- MgS₂ (112̄0) in R3̄m, 5.9 Å thick: PBEsol mean NN distance 2.229 angstrom, z_max − z_min of the slab's atomic positions 3.986 angstrom, minimum interatomic distance 2.088 angstrom